First-principles data

At the LDA level, ordered Sn0.2Si0.2Ge0.6 in C2/m, #12 (remark: doubtful: it includes the strain energy of another functional's geometry) shows a ΔHf of 0.04 eV/atom.

At the r2SCAN+D3(BJ)-ATM level, BeInAlTeSe3 in P1, #1 shows a frequency of the lowest Γ-point optical mode (negative values denote imaginary frequencies) of 69.72 cm⁻¹, an average ε∞ of 6.579 and a n∞ (orientational average) of 2.565.

At the HSE06+D3(BJ) level, 1T-NbTe2 (at 2 GPa) shows a frequency of the lowest Γ-point optical mode (negative values denote imaginary frequencies) of 126.1 cm⁻¹.

At the MACE-MPA-0 (machine-learned potential) level, Zr4GeSi in I422 (-4.5% biaxial strain in the (100) plane, other dimensions held) shows an E_strain of 79.08 meV/atom and an average in-plane stress (tensile positive) of -16.18 GPa.

At the r2SCAN level, wurtzite ZnO in P6_3mc, #186 (remark: doubtful: two programs disagree under PBEsol) shows a lattice thermal conductivity κ⊥ (normal to c) at 300 K of 47.60 W/(m K). When it is measured, the thermal conductivity is 60 W/(m K) (wurtzite, in the basal plane).

According to SG4, Pd2Cu3 in C2/m, #12 has a calculated energy gap of 0.00 eV.

At the HSE06 level, WAl2 in Cmcm (remark: without LO-TO splitting) shows a highest optical phonon frequency at Γ of 434 cm⁻¹.

At the PET-OMat-S (machine-learned potential) level, Rb4SSe in P4/mmm shows a bulk modulus B0 of 14 GPa.

At the PET-OMat-S (machine-learned potential) level, NaMoCl6 in R-3, #148 (+3% uniaxial strain along [0001], other dimensions held) shows a frequency of the lowest Γ-point optical mode (negative values denote imaginary frequencies) of 45.52 cm⁻¹.

According to PBEsol, Y2Sc2AlN5 in R3m, #160 has an elastic stiffness constant C44 of 129.0 GPa, a Hill-averaged Poisson ratio of 0.238, a vL (polycrystal) of 8.404 km/s, a S-wave velocity of the polycrystalline material of 4.931 km/s and a Debye temperature derived from elastic moduli of 714.2 K.

At the HLE16 level, CdZn3O4 in R-3m shows an electron band mass of 0.24 m0.

According to PBEsol, Pb4CoCuAg2N2 in I4/mmm, #139 has a near-Fermi-level density of states (DOS, window half-width ≈ 0.2 eV) of 0.462 states/eV per atom.

At the HSE06 level, NaLiCuPS4 in I-4, #82 (+1.6% biaxial strain in the (001) plane) shows a calculated energy gap of 3.13 eV.

At the PBEsol level, HfTaNb4N6 in P-6m2, #187 shows an electron-phonon resistivity at 300 K of 25.3 μΩ cm.

According to PBEsol, ZrCu2Ga in Fm-3m (-2.25% uniaxial strain along [111]) has a near-Fermi-level density of states (DOS, window half-width ≈ 0.2 eV) of 0.298 states/eV per atom, an average Fermi velocity of 7.383 10⁵ m/s, an E_strain of 4.196 meV/atom and a longitudinal stress in uniaxial tension (+) or compression (−) of -4.470 GPa.

According to LDA, TlTaF6 in R-3m has a ΔHf of -3.25 eV/atom.